First-principles data

Crystal & Case & Method & Remark & Electron-impact ionization rate coefficient (Maxwellian electrons, kT = 2 eV) [m³/s] & Electron-impact ionization rate coefficient (Maxwellian electrons, kT = 3 eV) [m³/s] & Electron-impact ionization rate coefficient (Maxwellian electrons, kT = 5 eV) [m³/s] & Electron-impact ionization rate coefficient (Maxwellian electrons, kT = 10 eV) [m³/s] \\
\hline
gaseous CH3CF=CH2 & name: 2-fluoropropene & binary-encounter-Bethe (BEB) theory on Hartree-Fock orbitals with an ωB97M-V threshold & not checked against measurements & 1.4e-16 & 1.1e-15 & 7.8e-15 & 4.5e-14 \\
gaseous CH2Cl & name: chloromethyl radical & binary-encounter-Bethe (BEB) theory on Hartree-Fock orbitals with an ωB97M-V threshold & not checked against measurements & 1.8e-16 & 1.3e-15 & 8e-15 & 4.1e-14 \\
gaseous RhF(CO)3 & name: tricarbonylfluororhodium & binary-encounter-Bethe (BEB) theory on Hartree-Fock orbitals with an ωB97M-V threshold & not checked against measurements; Hartree-Fock's electronic state may differ from DFT's & 1.9e-16 & 1.6e-15 & 1.1e-14 & 6.8e-14 \\
gaseous SnF4(thf) & name: tetrafluoro(tetrahydrofuran)tin & binary-encounter-Bethe (BEB) theory on Hartree-Fock orbitals with an ωB97M-V threshold & not checked against measurements & 7.1e-17 & 9.6e-16 & 9.9e-15 & 7.5e-14 \\
gaseous Sn(OtBu)3 & name: tris(tert-butoxo)tin & binary-encounter-Bethe (BEB) theory on Hartree-Fock orbitals with an ωB97M-V threshold & not checked against measurements & 5.8e-16 & 5.2e-15 & 4e-14 & 2.3e-13 \\
gaseous InOCl & name: chlorooxoindium & binary-encounter-Bethe (BEB) theory on Hartree-Fock orbitals with an ωB97M-V threshold & not checked against measurements & 2.8e-16 & 2.1e-15 & 1.3e-14 & 6.2e-14 \\
gaseous AlMe3(thf) & name: trimethyl(tetrahydrofuran)aluminium & binary-encounter-Bethe (BEB) theory on Hartree-Fock orbitals with an ωB97M-V threshold & not checked against measurements & 7.2e-16 & 5.1e-15 & 3.2e-14 & 1.6e-13 \\
gaseous InCl2(OEt) & name: dichloro(ethoxo)indium & binary-encounter-Bethe (BEB) theory on Hartree-Fock orbitals with an ωB97M-V threshold & not checked against measurements & 2.7e-16 & 2.6e-15 & 1.9e-14 & 1e-13 \\
gaseous CdMe2 & name: dimethylcadmium & binary-encounter-Bethe (BEB) theory on Hartree-Fock orbitals with an ωB97M-V threshold & not checked against measurements; its ionization threshold is unsure & 3.2e-16 & 2.4e-15 & 1.5e-14 & 7.4e-14 \\
gaseous SnF3(NH2) & name: amidotrifluorotin & binary-encounter-Bethe (BEB) theory on Hartree-Fock orbitals with an ωB97M-V threshold & not checked against measurements & 4.3e-17 & 5e-16 & 4.7e-15 & 3.5e-14 \\
gaseous RuOF3 & name: trifluorooxoruthenium & binary-encounter-Bethe (BEB) theory on Hartree-Fock orbitals with an ωB97M-V threshold & not checked against measurements; Hartree-Fock's electronic state may differ from DFT's & 2e-17 & 2.9e-16 & 3.4e-15 & 2.9e-14 \\
gaseous CoI(CO) & name: carbonyliodocobalt & binary-encounter-Bethe (BEB) theory on Hartree-Fock orbitals with an ωB97M-V threshold & not checked against measurements; its ionization threshold is unsure; Hartree-Fock's electronic state may differ from DFT's & 4.7e-16 & 3.3e-15 & 1.8e-14 & 8.3e-14 \\
gaseous BiF & name: bismuth monofluoride & binary-encounter-Bethe (BEB) theory on Hartree-Fock orbitals with an ωB97M-V threshold & not checked against measurements & 5.4e-16 & 2.9e-15 & 1.3e-14 & 5.1e-14 \\
gaseous ZnHEt & name: ethylhydridozinc & binary-encounter-Bethe (BEB) theory on Hartree-Fock orbitals with an ωB97M-V threshold & not checked against measurements & 2.5e-16 & 2e-15 & 1.2e-14 & 6.3e-14 \\
gaseous MoF2(OH) & name: difluoro(hydroxo)molybdenum & binary-encounter-Bethe (BEB) theory on Hartree-Fock orbitals with an ωB97M-V threshold & not checked against measurements; Hartree-Fock's electronic state may differ from DFT's & 1e-16 & 8.6e-16 & 6.4e-15 & 3.9e-14 \\
gaseous CBr2 & name: dibromomethylene & binary-encounter-Bethe (BEB) theory on Hartree-Fock orbitals with an ωB97M-V threshold & not checked against measurements & 2.9e-16 & 2.4e-15 & 1.5e-14 & 7.3e-14 \\
gaseous WSCl2 & name: dichlorosulfidotungsten & binary-encounter-Bethe (BEB) theory on Hartree-Fock orbitals with an ωB97M-V threshold & not checked against measurements; Hartree-Fock's electronic state may differ from DFT's; a ground state's spin is unsure & 3.2e-16 & 2.8e-15 & 1.9e-14 & 9.9e-14 \\
gaseous CoF(CO)3 & name: tricarbonylfluorocobalt & binary-encounter-Bethe (BEB) theory on Hartree-Fock orbitals with an ωB97M-V threshold & not checked against measurements; Hartree-Fock's electronic state may differ from DFT's; a ground state's spin is unsure & 1.2e-16 & 9.2e-16 & 6.8e-15 & 4.6e-14 \\
gaseous MoCp(OMe)2 & name: (cyclopentadienyl)dimethoxomolybdenum & binary-encounter-Bethe (BEB) theory on Hartree-Fock orbitals with an ωB97M-V threshold & not checked against measurements; its ionization threshold is unsure; Hartree-Fock's electronic state may differ from DFT's & 1.2e-15 & 6.7e-15 & 3.5e-14 & 1.7e-13 \\
gaseous MoCl5(NHMe) & name: pentachloro(methylamido)molybdenum & binary-encounter-Bethe (BEB) theory on Hartree-Fock orbitals with an ωB97M-V threshold & not checked against measurements; Hartree-Fock's electronic state may differ from DFT's & 3.7e-16 & 3.7e-15 & 2.8e-14 & 1.6e-13 \\
gaseous ZnHI & name: hydridoiodozinc & binary-encounter-Bethe (BEB) theory on Hartree-Fock orbitals with an ωB97M-V threshold & not checked against measurements & 5.2e-16 & 3.6e-15 & 1.9e-14 & 8e-14 \\
gaseous RhCp(CO)(NMe3) & name: carbonyl(cyclopentadienyl)(trimethylamine)rhodium & binary-encounter-Bethe (BEB) theory on Hartree-Fock orbitals with an ωB97M-V threshold & not checked against measurements; Hartree-Fock's electronic state may differ from DFT's & 1.8e-15 & 9.2e-15 & 4.5e-14 & 2.1e-13 \\
gaseous WO2(OMe) & name: methoxodioxotungsten & binary-encounter-Bethe (BEB) theory on Hartree-Fock orbitals with an ωB97M-V threshold & not checked against measurements; Hartree-Fock's electronic state may differ from DFT's & 1.3e-16 & 1.2e-15 & 9.6e-15 & 5.8e-14 \\
gaseous CF3Br & name: bromotrifluoromethane & binary-encounter-Bethe (BEB) theory on Hartree-Fock orbitals with an ωB97M-V threshold & not checked against measurements & 9.7e-17 & 9.5e-16 & 7e-15 & 4.2e-14 \\
gaseous WCl2Br3 & name: tribromodichlorotungsten & binary-encounter-Bethe (BEB) theory on Hartree-Fock orbitals with an ωB97M-V threshold & not checked against measurements; its ionization threshold is unsure; Hartree-Fock's electronic state may differ from DFT's & 6e-16 & 4.8e-15 & 3.1e-14 & 1.6e-13 \\
gaseous RuH2(CO) & name: carbonyldihydridoruthenium & binary-encounter-Bethe (BEB) theory on Hartree-Fock orbitals with an ωB97M-V threshold & not checked against measurements; Hartree-Fock's electronic state may differ from DFT's & 3.6e-16 & 2.6e-15 & 1.5e-14 & 7.1e-14 \\
gaseous SnFI & name: fluoroiodotin & binary-encounter-Bethe (BEB) theory on Hartree-Fock orbitals with an ωB97M-V threshold & not checked against measurements & 5e-16 & 3.5e-15 & 2e-14 & 8.5e-14 \\
gaseous SbF3 & name: antimony trifluoride & binary-encounter-Bethe (BEB) theory on Hartree-Fock orbitals with an ωB97M-V threshold & not checked against measurements & 2.8e-17 & 3.5e-16 & 3.5e-15 & 2.6e-14 \\
gaseous ScCp3 & name: tris(cyclopentadienyl)scandium & binary-encounter-Bethe (BEB) theory on Hartree-Fock orbitals with an ωB97M-V threshold & not checked against measurements; Hartree-Fock's electronic state may differ from DFT's & 2.2e-15 & 1.2e-14 & 6.1e-14 & 2.7e-13 \\
gaseous HfO & name: hafnium monoxide & binary-encounter-Bethe (BEB) theory on Hartree-Fock orbitals with an ωB97M-V threshold & not checked against measurements; Hartree-Fock's electronic state may differ from DFT's & 7.5e-16 & 4e-15 & 1.7e-14 & 6.4e-14 \\
gaseous FeH2 & name: iron dihydride & binary-encounter-Bethe (BEB) theory on Hartree-Fock orbitals with an ωB97M-V threshold & not checked against measurements; Hartree-Fock's electronic state may differ from DFT's & 1.7e-16 & 1.4e-15 & 8.1e-15 & 3.7e-14 \\
gaseous SnCl4(NCMe) & name: (acetonitrile)tetrachlorotin & binary-encounter-Bethe (BEB) theory on Hartree-Fock orbitals with an ωB97M-V threshold & not checked against measurements & 3.3e-16 & 3.4e-15 & 2.5e-14 & 1.4e-13 \\